Simulation summary

RPBE predicts that a (10-10) film of SnCu (about 11 Å thick) has a work function of 4.09 eV.